Simulation summary

## first transition state in the aqueous cleavage of the Si-O bond of C8H24O4Si4 (SMILES C[Si]1(C)O[Si](C)(C)O[Si:1](C)(C)[O:2][Si](C)(C)O1, between its mapped atoms) by OH⁻, 3 further explicit waters, etchant at 1 mol/L, associative path; at this point: Si-O forms
ωB97M-V/SMD//B3LYP-D4 results
Si-O Wiberg bond order (bond to the leaving group): 0.61
q_IAO(central Si): 1.65 e
intrinsic atomic orbital (IAO) charge of the departing oxygen: -1.02 e
bond order (Wiberg) of the nascent Si–O bond: 0.21

## SiCl₄ adsorbed on α-cristobalite SiO₂(101) with 4.9 Cl per nm², intact molecule, surface coverage 0.61 nm^-2
CCSD(T)-corrected RPA+rSE//r2SCAN+rVV10 results
remark: not checked against measurements
adsorption energy E_ads (negative = exothermic): -0.33 eV

## defect pyrochlore AgTaO₃, space group F4̄3m, zero stress
HSE06 on r2SCAN+rVV10 geometries results
remark: not checked against measurements; the defect-pyrochlore cell's phonons weren't tested
calculated E_g: 2.0 eV

## AlP (aluminum monophosphide) (#216), glide on (111) with slip vector 1/2[11̄0], shuffle-set slip
DFT (r2SCAN) results
remark: not checked against measurements
unstable stacking fault energy γ_usf with relaxation only normal to the slip plane: 1409 mJ/m²
fractional slip displacement at the energy maximum, relaxed only along the plane normal: 0.5
maximum restoring stress, relaxation along the plane normal only: 12.15 GPa

## uncovered (111) face of copper, surface Cu atom (bonded to H and 9 Cu, and to Al of the adsorbate; 0.1 Å above the adsorbate-free surface's top heavy atom) beside intact adsorbed AlHMe2, adsorbed at a surface density of 1.14 × 10¹⁴ per cm²
RPBE ΔSCF on r2SCAN+rVV10 geometries results
remark: its lab check passed, but had no case like this
copper 2p3/2 electron binding energy below the Fermi level after calibration against a single experimental peak: 933.16 eV
Cu 2p3/2 core-level shift with respect to the substrate line: 0.35 eV

## gas-phase reaction Hf(CH3O)(MeCp)2(CH3) + SiH3NHSiH3 → Hf(N(SiH3)2)(MeCp)2(CH3) + CH3OH, second reactant: a molecular model of an imide bridge; surface modeled: silicon nitride
PBE0-D3(BJ)//ωB97X-D3(BJ) results
remark: not checked against measurements
activation enthalpy at 298 K relative to the separated reactants on the singlet surface: 46.8 kJ/mol

## reaction Ru(acac)2(CO)2(g) + SiH3N(CH3)2(g) → RuSi(s) + 4/5 CH2CCCCH2(g) + CH3NCH2(g) + 2 CH3CHO(g) + 4 CO(g) + 17/5 H2(g), acac: acetylacetonate
CCSD(T) with measured sublimation enthalpies and rev-vdW-DF2's formation energy of the solid results
enthalpy change of the reaction at 298 K: 6.82 eV

## HCOOH adsorbed on hydroxylated α-Al2O3(0001), with 15.3 bridging OH per nm², coverage 0.73 per nm², intact
r2SCAN+rVV10 results
remark: not checked against measurements
adsorption energy E_ads (negative = exothermic): -1.03 eV

## reaction CHF=CF(g) → C₂HF(g) + F(g), parent molecule: 1,2-difluorovinyl radical
ωB97M-V//ωB97X-D3(BJ) results
remark: not checked against measurements
0 K bond dissociation energy: 2.37 eV

## an isolated pair of neutral P and Y atoms, lowest electronic state found, spin-unrestricted
scalar-relativistic MP2 results
remark: less sure, as one determinant describes the pair poorly; unlike r2SCAN's
net number of unpaired electrons at 1.4 Å: 0.00

## cleavage of the Sn–O bond by aqueous OH⁻ in the Sn(OH)₃-OSn(OH)₃ cluster model of SnO₂, 1 further explicit water, etchant at 1 mol/L, hydrolysis
ωB97M-V/SMD//B3LYP-D4 results
remark: this method missed its lab check; the metal has fewer neighbors than in many solids, so may react far more easily than its film; the metal may hold too few waters; with so few waters the separated reactants lie too high, so the etchant seems too reactive; ωB97M-V's barriers on metals are below measured ones; forms with a further bridge, which can be much lower, were left out
Gibbs free energy of activation ΔG‡ at 25 °C for the greatest climb from the reactants or any previously reached minimum: 47.0 kJ/mol
log10 of the reaction rate per bond in 1/s from the Eyring equation at 25 °C with 1 M etchant: 4.6

## W (Im-3m), Mo on W's site at the ⟨100⟩ edge dislocation, Burgers vector ⟨100⟩, line along ⟨011⟩, glide plane (011), one defect per 8.9 Å of line
DFT (PBEsol) results
shortest interatomic distance to Mo at the core: 2.53 Å
Löwdin atomic charge of Mo at the dislocation core: 0.13 e
distance from the dislocation core center to the most stable site: 1.8 Å
percentage excess in Voronoi volume at its preferred site in the pristine core: 24.5 %